Computed values

hydroxylated monoclinic HfO2(-111), with 2.3 terminal OH and 2.3 bridging OH per nm², Cl atom (bonded to Ta; Cl-Ta 2.32 Å; one of 2 alike) of intact adsorbed TaCl5, coverage 0.76 per nm² | PBEsol ΔSCF on r2SCAN+rVV10 geometries (remark: not checked against measurements; a bond of the surface opens) | core-level Cl 2p3/2 binding-energy shift relative to Cl bonded to Ta in gaseous TaCl5, a mean over 5 such atoms -1.93 eV
the product complex of the gas-phase ligand exchange Ta(CH3)F4 + Al(CH3)3 → Ta(CH3)2F3 + Al(CH3)2F, singlet | ωB97X-D3(BJ) | entropy relative to the separated reactants at 298 K and 1 bar -183.6 J/(mol K) | length of the extra fluorine-aluminum bond connecting the two reaction partners 1.85 Å | Mayer bond order for the additional inter-reactant F-Al bond 0.51 | total Hirshfeld charge of the reactant 1 fragment -0.02 e
H-covered GaN(0001)-2×2 with N adatoms, reaction NH2(g) + H* → NH3(g) (abstraction by a radical) at a surface N adatom, 1.05 nm² cell | HSE06-D3(BJ)//r2SCAN+rVV10 (remark: r2SCAN+rVV10 missed its lab check on barriers; the products lie above the transition state; the saddle covers only part of the step; the saddle may be that of another motion) | activation energy from the start of the reaction path 0.49 eV | transition-state energy relative to the separated reactants -0.68 eV
beta-Ga2O3 (C2/m), Zr on Ga's site next to interstitial O, in its lowest form at each charge | DD-r2SCAN (remark: the pair may not be bound; the supercell may bias an open shell's anisotropy; not checked against measurements) | algebraically smallest eigenvalue of Pij, the elastic dipole tensor, in the +2 charge state with EF at the valence-band edge (positive if the crystal expands) 16.3 eV | intermediate principal value of the force dipole tensor (elastic dipole, positive for dilation of the crystal) in the +2 charge state, EF at the valence band top 21.0 eV | highest elastic dipole principal value for the defect with charge +2, Fermi level at the top of the valence band (expansion positive) 23.6 eV
freestanding (-111)-oriented monoclinic Hf0.5Zr0.5O2 (P21/c) thin film with a thickness of 6 cation layers, Hf and Zr in alternate planes, with 2 H2O taken up on each face, doped with 1 La for Hf and 1 interstitial H per 44 Å² cell, dopants in the second cation layer at the face with the higher vacuum level before doping | r2SCAN on r2SCAN+rVV10 geometries (remark: the same calculation in r2SCAN+rVV10 missed its lab check) | seg. energy w.r.t. mid-film (negative means favorable) -0.038 eV per La
polar Pca2₁ phase of Hf0.75Zr0.25O2 with 12.5 cat.% Y and compensating vacancies on 3.12% of O sites, fully relaxed Hf21Zr7Y4O62 supercell, one special quasi-random structure | r2SCAN+rVV10 | mass per unit volume 8.744 g/cm^3 | effective polar phonon wavenumber 291 1/cm
reactant complex (RC) of the protolysis Ta(OH)Br4(g) + H2O(g) → Ta(OH)2Br3(g) + HBr(g), in the singlet electronic state | PBE0-D3(BJ)//ωB97X-D3(BJ) (remark: not checked against measurements) | H(298 K) − ΣH(free reactants, 298 K) -71.0 kJ/mol
Cu substituting for In, with H added, near the a-HfO2/a-In2O3 interface, depth in a-In2O3 = 3.2 Å, relative to interface 1 | DFT (r2SCAN) (remark: one site in one model; includes a wider rearrangement of the stack; not checked against measurements) | energy to release H to an interstitial site 4.9 Å into amorphous In2O3, Fermi level at the VBM of amorphous In2O3 -0.12 eV